Simulation summary

## Mo1 Ni1 (Pm-3m)
LDA results
average volume per atom: 12.6 Å^3/atom

## AuCu5 (Pmmn), -1.5% uniaxial strain along [001]
r²SCAN results
average volume per atom: 12.5 Å^3/atom

## C<sub>5</sub>H<sub>3</sub>ClN<sub>2</sub>O<sub>2</sub> (P1), at 8 GPa
HSE06+D3(BJ) results
calculated E<sub>gap</sub>: 3.15 eV

## BaAuN (C2/c)
r²SCAN results
remark: doubtful: the gap is so narrow that the bands may be inverted
conduction-band effective mass: 0.17 m_0

## KAg3CdC6N6 (P312)
MS1 results
directionally averaged hole effective mass (harmonic mean): 1.083 m_0

## Co1 Si1 Zr1 (Pnma), +1.2% biaxial strain in the (010) plane
HSE results
calculated E<sub>gap</sub>: 0.00 eV

## As1 Nb1 V2 (Cmcm), on the lattice of NbV2P
PBEsol+DMFT results
calculated E<sub>gap</sub>: 0.00 eV

## Sr2BiI (R-3m)
GGA-PBEsol results
formation energy per atom: -1.33 eV per atom